DFT results

crystal & system & functional & remark & W 4f7/2 XPS peak position on a Fermi-referenced binding-energy scale calibrated with one measured line [eV] & binding energy offset of the tungsten 4f7/2 photoemission peak from the substrate's own peak [eV] \\
\hline
pristine W(110) & surface W atom (bonded to 10 W, and to 2 C and Ru of the adsorbate; 0.1 Å below the adsorbate-free surface's top heavy atom) beside intact adsorbed tricarbonyl(2,3-dimethylbutadiene)ruthenium, coverage = 0.88/nm2 & RPBE ΔSCF on r2SCAN+rVV10 geometries & its lab check passed, but had no case like this; at best metastable, as a reacted form is lower & 30.94 & -0.45 \\